Relaxed structures from a DFT study of CoCp(CO)2 adsorbed on Si(111), with one CH3 on each top Si atom

They can include metastable forms and reference structures, such as a clean host or a free molecule. Learned potentials proposed many of the starting structures, and made any amorphous part.

A slab (C16CoH41O2Si54), relaxed in r2SCAN+rVV10 with the first 27 atoms held:
114
Lattice="11.531 0 0 -5.7655 9.9862 0 0 0 32" pbc="T T F"
H 1.919 1.111 5
H 5.762 1.111 5
H 9.606 1.111 5
H -0.003 4.44 5
H 3.841 4.44 5
H 7.684 4.44 5
H -1.925 7.769 5
H 1.919 7.769 5
H 5.762 7.769 5
Si 1.922 1.11 6.495
Si 5.766 1.11 6.495
Si 9.609 1.11 6.495
Si 0 4.438 6.495
Si 3.844 4.438 6.495
Si 7.687 4.438 6.495
Si -1.922 7.767 6.495
Si 1.922 7.767 6.495
Si 5.766 7.767 6.495
Si 0 0 7.28
Si 3.844 0 7.28
Si 7.687 0 7.28
Si -1.922 3.329 7.28
Si 1.922 3.329 7.28
Si 5.766 3.329 7.28
Si -3.844 6.657 7.28
Si 0 6.657 7.28
Si 3.844 6.657 7.28
Si 0 0.002 9.629
Si 3.844 0.002 9.629
Si 7.687 0.001 9.628
Si -1.921 3.33 9.629
Si 1.921 3.33 9.629
Si 5.766 3.331 9.629
Si -3.844 6.659 9.629
Si 0.001 6.657 9.628
Si 3.843 6.659 9.629
Si 0 2.22 10.416
Si 3.844 2.221 10.413
Si 7.689 2.22 10.411
Si -1.921 5.549 10.415
Si 1.923 5.549 10.418
Si 5.765 5.55 10.414
Si -3.842 8.878 10.414
Si 0 8.876 10.412
Si 3.844 8.878 10.415
Si -0.002 2.221 12.767
Si 3.844 2.223 12.763
Si 7.691 2.224 12.759
Si 1.922 5.548 12.77
Si -1.92 5.55 12.764
Si 5.765 5.552 12.764
Si -3.844 8.877 12.764
Si 0.001 8.876 12.761
Si 3.844 8.88 12.764
Si 5.769 1.112 13.541
Si 7.688 4.442 13.55
Si 1.923 1.11 13.552
Si 9.609 1.111 13.559
Si 0 4.439 13.561
Si 3.847 4.44 13.56
Si -1.921 7.769 13.556
Si 1.923 7.769 13.556
Si 5.765 7.77 13.556
C 5.769 1.091 15.446
C 1.93 1.126 15.46
C 9.608 1.114 15.465
C 0.003 4.442 15.467
C 3.86 4.443 15.467
C 7.69 4.425 15.451
C -1.922 7.764 15.464
C 1.926 7.773 15.464
C 5.772 7.777 15.459
H 6.402 0.282 15.818
H 4.758 0.93 15.825
H 2.328 2.075 15.825
H 8.33 3.627 15.829
H 6.685 4.258 15.841
H 6.176 8.714 15.845
H 2.549 0.32 15.858
H 10.203 0.288 15.857
H 0.922 1.008 15.861
H 8.594 1.013 15.857
H 6.14 2.028 15.868
H 10.022 2.043 15.859
H 0.612 3.624 15.856
H 4.479 3.631 15.856
H -1.006 4.324 15.866
H 2.85 4.321 15.865
H 0.411 5.378 15.853
H 4.264 5.38 15.855
H 8.055 5.37 15.859
H -1.316 6.944 15.852
H 2.534 6.955 15.854
H 6.381 6.962 15.854
H -2.934 7.648 15.854
H 0.913 7.657 15.855
H 4.764 7.657 15.859
H -1.515 8.699 15.856
H 2.335 8.708 15.85
H 3.711 2.114 17.836
H 5.728 0.388 18.257
O 5.882 5.824 18.308
O 8.872 2.954 18.45
C 5.964 4.719 18.621
C 4.31 2.03 18.729
C 7.75 3.002 18.705
C 5.361 1.125 18.953
Co 6.083 3.079 19.103
C 4.204 2.863 19.895
H 3.505 3.676 20.019
C 5.898 1.383 20.265
H 6.73 0.861 20.711
C 5.158 2.431 20.861
H 5.314 2.854 21.84

A slab (C16CoH41O2Si54), relaxed in r2SCAN+rVV10 with the first 27 atoms held:
114
Lattice="11.531 0 0 -5.7655 9.9862 0 0 0 32" pbc="T T F"
H 1.919 1.111 5
H 5.762 1.111 5
H 9.606 1.111 5
H -0.003 4.44 5
H 3.841 4.44 5
H 7.684 4.44 5
H -1.925 7.769 5
H 1.919 7.769 5
H 5.762 7.769 5
Si 1.922 1.11 6.495
Si 5.766 1.11 6.495
Si 9.609 1.11 6.495
Si 0 4.438 6.495
Si 3.844 4.438 6.495
Si 7.687 4.438 6.495
Si -1.922 7.767 6.495
Si 1.922 7.767 6.495
Si 5.766 7.767 6.495
Si 0 0 7.28
Si 3.844 0 7.28
Si 7.687 0 7.28
Si -1.922 3.329 7.28
Si 1.922 3.329 7.28
Si 5.766 3.329 7.28
Si -3.844 6.657 7.28
Si 0 6.657 7.28
Si 3.844 6.657 7.28
Si 0 0 9.629
Si 3.843 0 9.628
Si 7.686 0 9.629
Si -1.922 3.329 9.629
Si 1.922 3.33 9.628
Si 5.765 3.329 9.628
Si -3.844 6.656 9.628
Si -0.001 6.658 9.629
Si 3.843 6.657 9.629
Si 0.001 2.22 10.414
Si 3.844 2.219 10.412
Si 7.687 2.22 10.414
Si -1.921 5.547 10.417
Si 1.921 5.548 10.414
Si 5.765 5.548 10.415
Si -3.844 8.874 10.412
Si -0.001 8.877 10.414
Si 3.844 8.877 10.413
Si 0 2.219 12.764
Si 3.847 2.221 12.761
Si 7.684 2.219 12.763
Si -1.922 5.546 12.768
Si 1.92 5.548 12.764
Si 5.765 5.548 12.764
Si -3.844 8.873 12.761
Si -0.001 8.877 12.764
Si 3.842 8.873 12.762
Si 1.927 1.108 13.544
Si 9.607 1.107 13.545
Si 5.765 1.109 13.558
Si 0.001 4.437 13.559
Si 3.842 4.439 13.552
Si 7.686 4.437 13.559
Si -1.921 7.766 13.556
Si 1.92 7.767 13.555
Si 5.765 7.766 13.556
C 1.926 1.083 15.449
C 5.767 1.111 15.463
C 9.609 1.126 15.451
C 0.009 4.442 15.466
C 3.843 4.423 15.454
C 7.687 4.441 15.465
C -1.919 7.769 15.463
C 1.926 7.772 15.458
C 5.761 7.761 15.463
H 2.574 0.289 15.824
H 0.917 0.898 15.823
H 9.989 2.084 15.812
H 4.482 3.626 15.834
H 2.837 4.257 15.843
H 2.333 8.707 15.846
H 6.364 0.286 15.855
H 10.239 0.331 15.854
H 4.754 1.009 15.857
H 8.602 0.993 15.851
H 2.272 2.028 15.872
H 6.18 2.041 15.857
H 0.628 3.633 15.86
H 8.293 3.623 15.857
H -1.001 4.319 15.862
H 6.676 4.327 15.861
H 0.411 5.381 15.853
H 4.207 5.369 15.861
H 8.096 5.377 15.851
H -1.314 6.949 15.854
H 6.365 6.939 15.852
H 2.532 6.955 15.853
H 4.748 7.646 15.851
H -2.932 7.657 15.853
H 0.918 7.655 15.858
H -1.507 8.703 15.851
H 6.17 8.694 15.857
H -0.211 1.938 17.651
O 1.944 5.846 18.316
O 4.777 2.815 18.439
H 1.771 0.323 18.479
C 0.283 1.967 18.608
C 1.965 4.734 18.614
C 3.658 2.922 18.686
C 1.317 1.119 19.049
Co 1.994 3.083 19.07
H -0.678 3.718 19.611
C 0.037 2.911 19.654
C 1.685 1.51 20.388
C 0.876 2.599 20.771
H 2.46 1.052 20.982
H 0.911 3.129 21.709

A slab (C16CoH41O2Si54), relaxed in r2SCAN+rVV10 with the first 27 atoms held:
114
Lattice="11.531 0 0 -5.7655 9.9862 0 0 0 32" pbc="T T F"
H 1.919 1.111 5
H 5.762 1.111 5
H 9.606 1.111 5
H -0.003 4.44 5
H 3.841 4.44 5
H 7.684 4.44 5
H -1.925 7.769 5
H 1.919 7.769 5
H 5.762 7.769 5
Si 1.922 1.11 6.495
Si 5.766 1.11 6.495
Si 9.609 1.11 6.495
Si 0 4.438 6.495
Si 3.844 4.438 6.495
Si 7.687 4.438 6.495
Si -1.922 7.767 6.495
Si 1.922 7.767 6.495
Si 5.766 7.767 6.495
Si 0 0 7.28
Si 3.844 0 7.28
Si 7.687 0 7.28
Si -1.922 3.329 7.28
Si 1.922 3.329 7.28
Si 5.766 3.329 7.28
Si -3.844 6.657 7.28
Si 0 6.657 7.28
Si 3.844 6.657 7.28
Si 0.001 0.001 9.629
Si 3.842 0.002 9.629
Si 7.686 0.001 9.629
Si -1.922 3.331 9.629
Si 1.92 3.33 9.628
Si 5.764 3.33 9.629
Si -3.844 6.659 9.63
Si -0.001 6.658 9.629
Si 3.843 6.657 9.629
Si 0 2.22 10.414
Si 3.842 2.221 10.413
Si 7.687 2.221 10.412
Si -1.922 5.549 10.417
Si 1.921 5.548 10.414
Si 5.766 5.549 10.416
Si -3.843 8.877 10.417
Si -0.001 8.878 10.413
Si 3.844 8.877 10.411
Si 0.003 2.222 12.764
Si 3.841 2.22 12.762
Si 7.685 2.221 12.761
Si -1.921 5.549 12.769
Si 1.921 5.547 12.764
Si 5.764 5.549 12.767
Si -3.841 8.877 12.768
Si -0.001 8.876 12.762
Si 3.845 8.877 12.76
Si 5.764 1.109 13.548
Si 9.61 1.111 13.544
Si 1.924 7.767 13.547
Si 1.922 1.11 13.558
Si 0 4.439 13.561
Si 3.842 4.438 13.557
Si 7.687 4.439 13.556
Si -1.919 7.767 13.563
Si 5.767 7.769 13.556
C 1.923 1.113 15.463
C 5.753 1.127 15.452
C 9.599 1.097 15.452
C 0 4.434 15.466
C 3.839 4.445 15.464
C 7.688 4.437 15.464
C -1.907 7.776 15.469
C 1.91 7.772 15.45
C 5.763 7.775 15.464
H 10.23 0.293 15.834
H 8.584 0.938 15.823
H 4.738 1.019 15.838
H 6.154 2.07 15.828
H 8.297 3.617 15.85
H 4.253 5.379 15.849
H 0.897 7.633 15.828
H 4.747 7.662 15.85
H 2.28 8.721 15.841
H 2.525 0.295 15.861
H 6.353 0.315 15.869
H 0.91 1.004 15.854
H 2.332 2.046 15.854
H 9.969 2.039 15.86
H 0.604 3.611 15.854
H 4.436 3.622 15.859
H -1.013 4.319 15.856
H 2.825 4.342 15.853
H 6.674 4.321 15.853
H 0.405 5.364 15.867
H 8.095 5.371 15.856
H -1.307 6.953 15.863
H 2.531 6.971 15.857
H 6.367 6.956 15.858
H -2.917 7.677 15.87
H -1.487 8.709 15.851
H 6.172 8.71 15.852
H 7.591 1.807 17.933
H 3.327 9.564 18.015
O 3.755 0.119 18.377
O 0.309 6.687 18.421
C 0.464 7.796 18.688
C -0.927 9.841 18.662
C 7.681 1.123 18.762
C 2.698 9.944 18.805
Co 0.683 9.446 19.097
C 6.978 1.223 20.014
C 2.485 9.319 20.085
H 6.277 2.001 20.274
H 2.933 8.392 20.407
C 7.366 0.139 20.847
H 1.254 9.929 21.848

A slab (C16CoH41O2Si54), relaxed in r2SCAN+rVV10 with the first 27 atoms held:
114
Lattice="11.531 0 0 -5.7655 9.9862 0 0 0 32" pbc="T T F"
H 1.919 1.111 5
H 5.762 1.111 5
H 9.606 1.111 5
H -0.003 4.44 5
H 3.841 4.44 5
H 7.684 4.44 5
H -1.925 7.769 5
H 1.919 7.769 5
H 5.762 7.769 5
Si 1.922 1.11 6.495
Si 5.766 1.11 6.495
Si 9.609 1.11 6.495
Si 0 4.438 6.495
Si 3.844 4.438 6.495
Si 7.687 4.438 6.495
Si -1.922 7.767 6.495
Si 1.922 7.767 6.495
Si 5.766 7.767 6.495
Si 0 0 7.28
Si 3.844 0 7.28
Si 7.687 0 7.28
Si -1.922 3.329 7.28
Si 1.922 3.329 7.28
Si 5.766 3.329 7.28
Si -3.844 6.657 7.28
Si 0 6.657 7.28
Si 3.844 6.657 7.28
Si 0 0.001 9.629
Si 3.844 0.001 9.628
Si 7.686 0.001 9.628
Si -1.922 3.328 9.629
Si 1.921 3.329 9.629
Si 5.765 3.329 9.629
Si -3.844 6.658 9.629
Si -0.001 6.657 9.628
Si 3.843 6.658 9.629
Si 0 2.219 10.416
Si 3.843 2.22 10.414
Si 7.687 2.22 10.415
Si -1.922 5.546 10.413
Si 1.921 5.548 10.414
Si 5.766 5.548 10.413
Si -3.843 8.878 10.414
Si 0 8.876 10.412
Si 3.843 8.878 10.413
Si -0.001 2.218 12.768
Si 3.842 2.22 12.764
Si 7.687 2.22 12.765
Si -1.922 5.546 12.762
Si 1.921 5.549 12.764
Si 5.764 5.544 12.763
Si -3.843 8.877 12.764
Si 0.003 8.879 12.761
Si 3.84 8.877 12.763
Si -1.917 7.766 13.545
Si 5.764 7.765 13.545
Si 1.923 1.109 13.559
Si 5.764 1.111 13.552
Si 9.608 1.109 13.558
Si 0.001 4.438 13.555
Si 3.842 4.439 13.555
Si 7.687 4.438 13.556
Si 1.921 7.767 13.558
C 1.933 1.116 15.466
C 5.766 1.096 15.454
C 9.609 1.114 15.465
C 0.003 4.442 15.463
C 3.849 4.444 15.458
C 7.684 4.434 15.463
C -1.919 7.743 15.45
C 1.923 7.769 15.463
C 5.764 7.786 15.451
H 6.407 0.298 15.834
H 4.761 0.929 15.845
H 0.414 5.376 15.85
H 4.256 5.38 15.846
H -1.272 6.948 15.826
H -2.927 7.562 15.825
H 6.142 8.746 15.81
H 2.553 0.308 15.86
H 10.215 0.295 15.857
H 0.923 0.993 15.863
H 8.598 1 15.861
H 6.13 2.042 15.861
H 10.018 2.049 15.851
H 2.334 2.055 15.851
H 0.608 3.622 15.854
H 4.454 3.627 15.853
H 8.288 3.613 15.853
H -1.01 4.33 15.854
H 2.84 4.328 15.858
H 6.67 4.32 15.852
H 8.092 5.368 15.856
H 2.52 6.943 15.854
H 6.398 6.994 15.856
H 0.91 7.667 15.856
H 4.758 7.651 15.851
H -1.57 8.688 15.872
H 2.336 8.698 15.857
H -4.069 8.643 17.647
O 3.913 2.526 18.319
O 0.931 9.434 18.436
H -2.112 6.994 18.471
C 3.916 1.413 18.616
C -3.576 8.661 18.605
C -0.186 9.559 18.685
C -2.555 7.795 19.043
Co -1.847 9.748 19.071
H 1.257 0.438 19.613
C -3.806 9.605 19.654
C -2.182 8.175 20.384
C -2.972 9.276 20.77
H -1.414 7.703 20.976
H -2.929 9.802 21.709

A slab (C16CoH41O2Si54), relaxed in r2SCAN+rVV10 with the first 27 atoms held:
114
Lattice="11.531 0 0 -5.7655 9.9862 0 0 0 32" pbc="T T F"
H 1.919 1.111 5
H 5.762 1.111 5
H 9.606 1.111 5
H -0.003 4.44 5
H 3.841 4.44 5
H 7.684 4.44 5
H -1.925 7.769 5
H 1.919 7.769 5
H 5.762 7.769 5
Si 1.922 1.11 6.495
Si 5.766 1.11 6.495
Si 9.609 1.11 6.495
Si 0 4.438 6.495
Si 3.844 4.438 6.495
Si 7.687 4.438 6.495
Si -1.922 7.767 6.495
Si 1.922 7.767 6.495
Si 5.766 7.767 6.495
Si 0 0 7.28
Si 3.844 0 7.28
Si 7.687 0 7.28
Si -1.922 3.329 7.28
Si 1.922 3.329 7.28
Si 5.766 3.329 7.28
Si -3.844 6.657 7.28
Si 0 6.657 7.28
Si 3.844 6.657 7.28
Si 0.002 0.001 9.629
Si 3.844 0.001 9.629
Si 7.688 0 9.629
Si -1.921 3.329 9.629
Si 1.924 3.33 9.627
Si 5.766 3.329 9.629
Si -3.843 6.657 9.63
Si 0 6.657 9.629
Si 3.845 6.657 9.629
Si 0.003 2.22 10.412
Si 3.845 2.22 10.414
Si 7.689 2.22 10.412
Si -1.921 5.547 10.417
Si 1.924 5.548 10.414
Si 5.767 5.547 10.418
Si -3.842 8.876 10.416
Si 0 8.876 10.411
Si 3.846 8.876 10.412
Si 0.003 2.22 12.76
Si 3.845 2.219 12.764
Si 7.687 2.219 12.761
Si -1.922 5.543 12.768
Si 1.924 5.543 12.764
Si 5.768 5.545 12.769
Si -3.841 8.876 12.767
Si 0 8.874 12.76
Si 3.847 8.876 12.76
Si 5.767 1.106 13.548
Si 9.612 1.11 13.545
Si 1.924 7.764 13.544
Si 1.924 1.11 13.556
Si 0.003 4.436 13.557
Si 3.846 4.436 13.562
Si 7.689 4.434 13.564
Si -1.919 7.763 13.556
Si 5.768 7.766 13.555
C 9.636 1.117 15.448
C 1.933 1.113 15.463
C 5.78 1.12 15.451
C 0.006 4.439 15.462
C 3.843 4.443 15.467
C 7.692 4.424 15.47
C -1.911 7.768 15.464
C 1.919 7.787 15.451
C 5.766 7.77 15.463
H 6.418 0.327 15.845
H 10.256 0.303 15.826
H 6.164 2.069 15.826
H 10.047 2.054 15.83
H 0.42 5.372 15.85
H 0.907 7.644 15.836
H 4.751 7.652 15.849
H -1.502 8.705 15.847
H 2.289 8.747 15.818
H 2.534 0.289 15.85
H 0.921 1.009 15.86
H 4.776 0.983 15.858
H 8.635 1.001 15.869
H 2.35 2.044 15.85
H 0.607 3.618 15.856
H 4.448 3.629 15.869
H 8.29 3.595 15.854
H -1.004 4.33 15.86
H 2.829 4.331 15.856
H 6.68 4.317 15.865
H 4.248 5.38 15.854
H 8.112 5.35 15.867
H -1.306 6.947 15.854
H 2.551 6.997 15.862
H 6.372 6.953 15.858
H -2.923 7.656 15.859
H 6.17 8.708 15.851
H 3.591 9.136 17.871
H 0.913 8.985 18.054
O 5.749 3.024 18.422
O -1.668 3.353 18.384
C 6.636 2.339 18.685
C 9.1 2.537 18.664
C 2.989 9.408 18.723
C 1.59 9.33 18.82
Co 7.962 1.33 19.091
C 3.479 9.964 19.956
C 1.209 9.827 20.118
H 10.28 0.185 20.177
H 0.196 9.912 20.479
C 8.146 0.193 20.833
H 8.194 0.589 21.834

A slab (C16CoH41O2Si54), relaxed in r2SCAN+rVV10 with the first 27 atoms held:
114
Lattice="11.531 0 0 -5.7655 9.9862 0 0 0 32" pbc="T T F"
H 1.919 1.111 5
H 5.762 1.111 5
H 9.606 1.111 5
H -0.003 4.44 5
H 3.841 4.44 5
H 7.684 4.44 5
H -1.925 7.769 5
H 1.919 7.769 5
H 5.762 7.769 5
Si 1.922 1.11 6.495
Si 5.766 1.11 6.495
Si 9.609 1.11 6.495
Si 0 4.438 6.495
Si 3.844 4.438 6.495
Si 7.687 4.438 6.495
Si -1.922 7.767 6.495
Si 1.922 7.767 6.495
Si 5.766 7.767 6.495
Si 0 0 7.28
Si 3.844 0 7.28
Si 7.687 0 7.28
Si -1.922 3.329 7.28
Si 1.922 3.329 7.28
Si 5.766 3.329 7.28
Si -3.844 6.657 7.28
Si 0 6.657 7.28
Si 3.844 6.657 7.28
Si -0.001 0.001 9.629
Si 3.843 0 9.629
Si -1.923 3.329 9.628
Si 1.921 3.329 9.629
Si 5.765 3.329 9.629
Si -3.844 6.659 9.629
Si -0.001 6.658 9.628
Si 3.843 6.658 9.629
Si 1.921 9.985 9.629
Si -0.001 2.219 10.414
Si 3.844 2.219 10.414
Si 7.687 2.217 10.413
Si -1.922 5.548 10.413
Si 1.921 5.549 10.414
Si 5.766 5.549 10.414
Si -3.845 8.877 10.415
Si 0 8.877 10.415
Si 3.844 8.876 10.417
Si -0.001 2.22 12.764
Si 3.842 2.216 12.763
Si 7.687 2.217 12.762
Si 1.918 5.548 12.764
Si 5.765 5.548 12.764
Si -1.919 5.55 12.761
Si -3.846 8.877 12.764
Si -0.001 8.877 12.765
Si 3.842 8.875 12.768
Si 3.841 4.436 13.546
Si 7.691 4.438 13.545
Si 1.92 1.11 13.556
Si 5.765 1.109 13.556
Si 9.61 1.109 13.556
Si -0.001 4.438 13.558
Si -1.923 7.768 13.553
Si 1.92 7.766 13.559
Si 5.766 7.766 13.559
C 7.688 4.417 15.449
C 1.926 1.114 15.46
C 5.762 1.107 15.464
C 9.611 1.113 15.463
C 0 4.44 15.463
C 3.843 4.457 15.453
C -1.923 7.754 15.455
C 1.921 7.771 15.466
C 5.774 7.771 15.466
H 2.333 2.05 15.847
H 8.327 3.615 15.826
H 6.678 4.245 15.825
H 4.225 5.415 15.812
H -1.285 6.956 15.836
H -2.93 7.59 15.844
H 2.531 0.298 15.855
H 6.365 0.286 15.854
H 10.217 0.294 15.855
H 0.917 0.998 15.859
H 4.748 0.993 15.852
H 8.598 0.999 15.853
H 6.17 2.041 15.855
H 10.021 2.047 15.851
H 0.597 3.615 15.855
H 4.474 3.662 15.856
H -1.014 4.337 15.856
H 2.836 4.325 15.852
H 0.412 5.37 15.858
H 8.046 5.358 15.871
H 2.528 6.953 15.858
H 6.392 6.961 15.86
H 0.91 7.655 15.861
H 4.764 7.65 15.862
H -1.558 8.7 15.861
H 2.329 8.707 15.851
H 6.177 8.709 15.853
H 5.507 5.32 17.701
O -3.819 9.13 18.317
H 7.489 3.637 18.386
O -0.966 6.118 18.445
C 6.036 5.299 18.64
C -3.79 8.019 18.618
C -2.085 6.218 18.694
C 7.069 4.416 19.004
Co 7.781 6.37 19.081
C 5.846 6.203 19.734
H 5.143 7.023 19.751
C 7.497 4.75 20.34
C 6.72 5.834 20.802
H 8.288 4.256 20.884
H 6.799 6.321 21.759
